DFT results

| formula | system | theory | remark | E_c (intrinsic, max. path slope, forward) [MV/cm] | intrinsic coercive field for backward switching, from the steepest slope of the energy path [MV/cm] |
|---|---|---|---|---|---|
| wurtzite GaN co-doped with Mg (8.33% of cation sites) and Sn (8.33% of cation sites) | 0 GPa, one Ga40Mg4Sn4N48 quasirandom supercell, spatially uniform +P to −P switching through P6_3/mmc | r²SCAN+rVV10 | this method missed its lab check; real films switch at far lower fields | 35.7 | 34.4 |
| wurtzite AlN co-doped with Mg (8.33% of cation sites) and Si (8.33% of cation sites) | (0001)-oriented film at +2% epitaxial strain, biaxial, one Al40Mg4Si4N48 special quasirandom structure, uniform switching through the hexagonal layered (h-BN-type) phase | r²SCAN | the same calculation in r2SCAN+rVV10 missed its lab check; real films switch at far lower fields | 30.1 | 30.2 |
| Pca2_1 ZrO2:Ca with 3.12% Ca on the cation sublattice and 1.56% compensating plus 3.12% uncompensated V_O on the O sublattice | unstressed, a single quasi-random Zr31CaO61 supercell, uniform P reversal in which polar and spacer layers trade places | r²SCAN | the same calculation in r2SCAN+rVV10 missed its lab check; an electronic state is unsure; real films switch at far lower fields | 7.1 | 3.1 |
| wurtzite AlN with Mg on 16.7% of the cation sites and Ti on 16.7% of the cation sites | (0001) film at +3% biaxial strain, one quasi-random Al32Mg8Ti8N48 cell, uniform polarization reversal through the layered hexagonal structure | r²SCAN+rVV10 | this method missed its lab check; real films switch at far lower fields | 9.5 | 9.1 |
| orthorhombic Pca2₁ ZrO2 | (011) film, +1% biaxial strain, homogeneous switching via Pbcm with O crossing the cation planes | r²SCAN+rVV10 | this method missed its lab check; real films switch at far lower fields | 13.6 | 13.6 |
| wurtzite AlN co-doped with Zn (16.7% of cation sites) and Ti (16.7% of cation sites) | (0001)-oriented film at -1% epitaxial strain, biaxial, one Al32Zn8Ti8N48 special quasirandom structure, uniform switching through the hexagonal layered (h-BN-type) phase | GGA-PBEsol | the same calculation in r2SCAN+rVV10 missed its lab check; real films switch at far lower fields | 30.1 | 29.3 |
| wurtzite AlN co-doped with Be (25% of cation sites) and Si (25% of cation sites) | 0 GPa, one Al24Be12Si12N48 quasirandom supercell, spatially uniform +P to −P switching through P6_3/mmc | LDA | the same calculation in r2SCAN+rVV10 missed its lab check; real films switch at far lower fields | 36.6 | 36.2 |
| polar orthorhombic (Pca21) Hf0.5Zr0.5O2 with Mg on 3.12% of the cation sites, compensating vacancies on 1.56% of the O sites and uncompensated vacancies on 1.56% of the O sites | stress-free, one quasi-random Zr16Hf15MgO62 cell, uniform polarization reversal with the polar and spacer layers swapping roles | LDA | the same calculation in r2SCAN+rVV10 missed its lab check; real films switch at far lower fields | 9.4 | 8.6 |